{"compound": "Mo2C (dimolybdenum carbide)", "space_group": "Pbcn", "system": "boron at an interstitial site, under 1 bar each of B2H6 and H2, if no compound forms", "method": "r2SCAN+rVV10 on rescaled r2SCAN geometries", "remark": "not checked against measurements", "log10 of the solubility in B atoms per host atom (100 °C)": -2.7}